* tetragonal Co3GaAl2 (P4/mmm): DFT-r2SCAN highest phonon frequency 419 cm-1, mean phonon frequency 254 cm-1, Debye temperature of the mean phonon frequency 486 K, widest phonon gap 0 cm-1, zero point energy 47.2 meV/atom, isochoric specific heat at 298 K 0.437 J/(g K)
* monoclinic CaMg5S6 (C2/m), 300 K: DFT-r2SCAN frequency below which heat is carried (50%) 96 cm-1, frequency below which heat is carried (90%) 229 cm-1
* orthorhombic RbGd2CuSe4 (Cmcm), 300 K: r2SCAN+rVV10 frequency below which heat is carried (50%) 37 cm-1, frequency below which heat is carried (90%) 81 cm-1
* orthorhombic HfGeTe4 (Cmc21): HSE06 + spin-orbit coupling undoped carriers of each sign (300 K) 3.9e+13 per cm³, undoped carriers of each sign (600 K) 7.1e+16 per cm³, undoped carriers of each sign (900 K) 1.3e+18 per cm³
* CaCoF5 (C2/c): r2SCAN+U and HSE06 static dielectric constant 6.9
* monoclinic LaCuSe2 (P21/c): r2SCAN + spin-orbit coupling undoped Seebeck coefficient with scattering by density of states (600 K) -61 μV/K, undoped Seebeck coefficient with scattering by density of states (900 K) -56 μV/K
* BaCaAg4 (P6/mmm): DFT-r2SCAN electron phonon coupling lambda 0.22, three lowest branches share of lambda 40 %, superconducting temperature 0.00 K, superconducting temperature anisotropic 0.00 K, Sommerfeld coefficient with phonon enhancement 5.3 mJ/(K² mol of formula units), states of both spins at Fermi level 0.31 per eV per atom
* monoclinic TiO (C2/m): r2SCAN+U rms displacement along one axis at 298 K (Ti) 0.060 Å, rms displacement along one axis at 298 K (O) 0.067 Å